Computed values

DFT (r2SCAN) gives an O atom (bonded to 3 In and 1 Zn at 2.06 to 2.23 Å) in a-InGaZnO4 at a low density of 5.53 g/cm³ (defect-free, quenched sample 4) (remark: such values missed their lab check; a learned potential made the glass) a quadrupole coupling C_Q of ¹⁷O of 4.04 MHz and a field-gradient asymmetry η of 0.50.
HSE06 on r2SCAN geometries predicts that an O atom (bonded to 2 In and 1 Zn at 1.90 to 2.14 Å) in non-crystalline In–Ga–Zn oxide with [In]:[Ga]:[Zn] = 5:1:3 (defect-free, quenched sample 4) (remark: such values missed their lab check; a learned potential made the glass) has a quadrupole coupling C_Q of ¹⁷O of 4.74 MHz.
HSE06 on r2SCAN geometries gives an O atom (bonded to 1 In, 1 Ga and 2 Zn at 1.91 to 2.36 Å) in non-crystalline In–Ga–Zn oxide with [In]:[Ga]:[Zn] = 1:1:2 (defect-free, quenched sample 3) (remark: such values missed their lab check; a learned potential made the glass; the sign means little, as η is near 1) a quadrupole coupling C_Q of ¹⁷O of 3.54 MHz.
HSE06 on r2SCAN geometries predicts that an O atom (bonded to 1 In and 3 Zn at 1.95 to 2.11 Å) in amorphous In-Zn mixed oxide with a molar In-to-Zn ratio of 1:3 (defect-free, quenched sample 4) (remark: such values missed their lab check; a learned potential made the glass) has a quadrupole coupling C_Q of ¹⁷O of -1.73 MHz.
LAK on r2SCAN geometries predicts that an O atom (bonded to 1 Ga and 3 Zn; 3.51 Å from the defect) at an O vacancy holding one H (charge +1; as H on metal; the missing O was bonded to 1 In, 1 Ga and 1 Zn; nearest metals Zn at 1.7 Å, In at 2.1 Å, Ga at 2.5 Å, Ga at 3.0 Å and Zn at 3.6 Å) in non-crystalline In–Ga–Zn oxide with [In]:[Ga]:[Zn] = 2:1:1 (remark: such values missed their lab check; a learned potential made the glass; includes a lasting rearrangement of the glass) has a quadrupole coupling C_Q of ¹⁷O of 2.90 MHz.
DFT (r2SCAN) predicts that an O atom (of a hydroxyl; neighbours In at 2.08 Å (which has 4 O), In at 2.14 Å (6 O); H at 1.025 Å; 1.03 Å from the defect) at an O vacancy holding two H (charge +2; as one H on metal and a hydroxyl; the missing O was bonded to 3 In and 1 Ga; nearest metals In at 2.1 Å, Ga at 2.1 Å, In at 2.4 Å, In at 2.6 Å and In at 3.3 Å) in amorphous In-Ga oxide (In:Ga = 2:1) (remark: such values missed their lab check; a learned potential made the glass) has a quadrupole coupling C_Q of ¹⁷O of 5.56 MHz and a field-gradient asymmetry η of 0.23.
LAK on r2SCAN geometries predicts that an O atom (bonded to 1 In and 3 Zn; 3.93 Å from the defect) at interstitial H (charge -1; as H on metal; nearest metals Zn at 1.6 Å, Zn at 2.0 Å, Zn at 2.5 Å, Zn at 2.7 Å and Zn at 3.1 Å) in amorphous In-Ga-Zn oxide (In:Ga:Zn = 1:1:4) (remark: such values missed their lab check; a learned potential made the glass; usually not the lowest form at this charge) has a quadrupole coupling C_Q of ¹⁷O of 2.00 MHz.
HSE06 on r2SCAN geometries gives an O atom (neighbours Zn at 1.93 Å (which has 4 O), Zn at 2.10 Å (4 O), In at 2.13 Å (5 O), In at 2.42 Å (4 O); 3.05 Å from the defect) at an O vacancy holding one H (charge -1; as H on metal; the missing O was bonded to 2 In and 2 Zn; nearest metals In at 1.6 Å, In at 1.9 Å, In at 2.5 Å, Zn at 2.5 Å and Zn at 2.8 Å) in amorphous In-Ga-Zn oxide (In:Ga:Zn = 5:1:6) (remark: such values missed their lab check; a learned potential made the glass; it may ionize in a larger cell; metals trap two of the electrons, and in HSE06 such forms are almost never as stable as charge +1; includes a lasting rearrangement of the glass) a quadrupole coupling C_Q of ¹⁷O of -2.61 MHz and a field-gradient asymmetry η of 0.69.
r2SCAN with semicore states predicts that an O atom (bonded to 3 Ga at 1.85 to 1.95 Å) in amorphous Ga2O3 (a-Ga2O3) (defect-free, quenched sample 3) (remark: such values missed their lab check; a learned potential made the glass) has a quadrupole coupling C_Q of ¹⁷O of 6.09 MHz.
DFT (r2SCAN) predicts that an O atom (bonded to 1 In, 1 Ga and 2 Zn at 1.93 to 2.13 Å) in amorphous In-Ga-Zn oxide (In:Ga:Zn = 4:1:1) (defect-free, quenched sample 4) (remark: such values missed their lab check; a learned potential made the glass) has a quadrupole coupling C_Q of ¹⁷O of 2.32 MHz and a field-gradient asymmetry η of 0.41.
LAK on r2SCAN geometries gives an O atom (bonded to 2 In and 1 Ga; 3.24 Å from the defect) at an O vacancy holding one H (charge -1; as H on metal; the missing O was bonded to 1 In and 2 Ga; nearest metals Ga at 1.5 Å, In at 1.6 Å, Ga at 2.3 Å, Ga at 3.3 Å and Zn at 3.6 Å) in amorphous In-Ga-Zn oxide (In:Ga:Zn = 1:4:1) (remark: such values missed their lab check; a learned potential made the glass; metals trap two of the electrons, and in HSE06 such forms are almost never as stable as charge +1) a quadrupole coupling C_Q of ¹⁷O of 5.12 MHz.
HSE06 on r2SCAN geometries gives an O atom (bonded to 3 In and 1 Zn at 2.04 to 2.34 Å) in amorphous In-Zn mixed oxide with a molar In-to-Zn ratio of 1:1 (defect-free, quenched sample 1) (remark: such values missed their lab check; a learned potential made the glass) a quadrupole coupling C_Q of ¹⁷O of 4.18 MHz.